* suspended 6-cation-layer-thick TiO₂ membrane cut parallel to the (112) plane of anatase (I41/amd), 1 × (O → 2 Cl) per face per cell, cell area 29 Å²: LDA on r2SCAN+rVV10 geometries (remark: not checked against measurements; these methods wrongly put other TiO2 phases below rutile) energy relative to the bulk rutile (P42/mnm) phase and free HCl and H2O at 0 K 114.7 meV per cation, E_bulk(parent crystal) − E_bulk(rutile, P42/mnm) -35.8 meV per cation